DFT results

CaMnAl4SiO3(PO4)3(OH)5 (C2/m)
functional: r2SCAN+U
atomic volume: 9 Å³ per atom

BaSr₂CoF₈ (P2/m)
functional: r2SCAN+U
atomic volume: 16 Å³ per atom

K2CuH3 (Cmce)
functional: r2SCAN meta-GGA
atomic volume: 17 Å³ per atom

ZrNiGe₂ (P4/nmm)
functional: r2SCAN meta-GGA
atomic volume: 16 Å³ per atom

C₁₂H₈Br₂FeN₄ (Pnnm)
functional: r2SCAN+rVV10
atomic volume: 13 Å³ per atom

ScV₄Al₈ (I4/mmm)
functional: r2SCAN meta-GGA
atomic volume: 16 Å³ per atom

Nb₂Ni₉Ga (P4/mmm)
functional: r2SCAN meta-GGA
atomic volume: 12 Å³ per atom

Cs₃CaIn₂Br₉ (P3̄m1)
functional: r2SCAN+rVV10
atomic volume: 36 Å³ per atom